With transition-state theory on HSE06-D3(BJ) on r2SCAN+rVV10 geometries, we obtain for one HCl molecule on free-standing graphene with a six-atom hole (one ring) whose 6 rim atoms each carry one H (remark: not checked against measurements; rough, by a factor of ten or more; no tunnelling) a common logarithm of the passage rate in s⁻¹ through one opening from gas at 1 bar and 25 °C of -37.7 and a common logarithm of the passage rate in s⁻¹ through one opening from gas at 1 bar and 400 °C of -14.1.